Computed values

SnCu₂SeTe₂ (Cmc2₁); PET-OMAD-S (machine-learned potential); ΔH_f -0.13 eV/atom
GaInPbO₄ (Imma); DFT-PBEsol; ΔH_f -1.56 eV/atom
Ga₇P₃As₂Sb₂ (Cm); PET-MAD-S 1.6 (machine-learned potential); ΔH_f -0.37 eV/atom
GaAl3BAs5 (Imm2); DFT-PBEsol; ΔH_f -0.20 eV/atom
Ga₂Y₃Ge₂ (C2/m); BEEF-vdW; ΔH_f -0.72 eV/atom
Hg₃CdTe₄ (Amm2); WC (remark: doubtful: it includes the strain energy of another functional's geometry); ΔH_f -0.14 eV/atom
CaCO₃ (P1̄); MACE-MPA-0 (machine-learned potential); ΔH_f -2.44 eV/atom [observed: CaCO3 (calcite, R-3c): formation enthalpy = -1186 kJ/mol (298 K)]
Nb2Ni3Al (P63/mmc); BEEF-vdW; ΔH_f -0.34 eV/atom
Ni₄Pt₄Co (I4/mmm); r²SCAN+rVV10 (remark: doubtful: it includes the strain energy of another functional's geometry); ΔH_f -0.06 eV/atom
ZrTi2Te4 (C2/m); PET-MAD-S 1.6 (machine-learned potential); ΔH_f -0.92 eV/atom
Ca2ZnNBi (P21/m); DFT-HSE06; ΔH_f -0.71 eV/atom
Ga₂CuPtSr (P4/nmm); TM (remark: doubtful: it includes the strain energy of another functional's geometry); ΔH_f -0.54 eV/atom
InAl₂YN₄ (C2/m); SCAN (remark: doubtful: it includes the strain energy of another functional's geometry); ΔH_f -1.06 eV/atom
Cu2InSb (Pmc21); vdW-DF-cx (remark: doubtful: it includes the strain energy of another functional's geometry); ΔH_f 0.05 eV/atom
YNi3Si2 (P63/mmc); DFT-PBEsol; ΔH_f -0.79 eV/atom
HfScP₂ (R3̄m); r²SCAN-L (remark: doubtful: it includes the strain energy of another functional's geometry); ΔH_f -1.51 eV/atom
AlGaS₃ (Cmc2₁), isolated sheet, number of layers: 1; PET-OMat-S+D3(BJ) (machine-learned potential); ΔH_f -0.94 eV/atom
Hg₃STe₂ (C2); MACE-MPA-0 (machine-learned potential); ΔH_f -0.12 eV/atom
Hg₂SeS (P2₁/m); r²SCAN+D3(BJ) (remark: doubtful); ΔH_f -0.22 eV/atom
NiCoRh₈ (P2/m); DFT-PBEsol; ΔH_f 0.03 eV/atom
In2Ga3P4As (Imm2); MS0 (remark: doubtful: it includes the strain energy of another functional's geometry); ΔH_f -0.32 eV/atom
TiCl₂I (Cmcm); r²SCAN+D3(BJ) (remark: doubtful: it includes the strain energy of another functional's geometry); ΔH_f -1.67 eV/atom
ScTiN (Pnma); DFT-HSE06 (remark: doubtful: it includes the strain energy of another functional's geometry); ΔH_f -1.31 eV/atom
Al₂RuNb (P4/mmm); DFT-r2SCAN; ΔH_f -0.57 eV/atom